DFT results

MACE-MPA-0 (machine-learned potential) run on Pd1 Y1 (space group No. 63) finished: mean atomic volume = 23 Å³/atom
r2SCAN run on RbScSbH (space group P3m1) finished: crystal density = 3.350 g/cm3, avg. NN distance rNN = 2.390 Å, a-axis length = 4.762 Å, unit cell dimension c = 6.389 Å, average distance from the Sc site to its first coordination shell = 1.897 Å
optB88-vdW+U run on Ca1 Fe1 O2 (space group No. 123) finished: DOS within ~0.2 eV of EF = 0.026 states/eV per atom, spin polarization around the Fermi energy = 76.80 %, maximum spin magnetic moment on a single atom = 3.719 Bohr magnetons
HSE06 run on CrLi8 (space group I4/mmm) finished: DOS within ~0.2 eV of EF = 0.294 states/eV per atom, spin polarization around the Fermi energy = -13.22 %, maximum spin magnetic moment on a single atom = 4.533 Bohr magnetons
PBEsol run on C1 Hf1 N2 Nb2 (space group No. 71), on the lattice of HfZr2CN2 finished: DOS within ~0.2 eV of EF = 0.410 states/eV per atom, intraband plasma frequency ωp (isotropic average) = 5.949 eV, direction-averaged ρλ = 9.329 10⁻¹⁶ Ω m²
HSE06 run on Ag1 Pd1 Sc2 (space group No. 123) (remark: without LO-TO splitting) finished: highest Γ-point phonon frequency = 247 cm-1
HSE06 run on Al2 Pt5 Sc1 (space group No. 139), on the lattice of YPt5Al2 finished: DOS within ~0.2 eV of EF = 0.159 states/eV per atom
GW (G₀W₀@r²SCAN) run on Ag1 Ca1 Ga1 S1 Se2 (space group No. 1) finished: computed lowest direct bandgap = 2.624 eV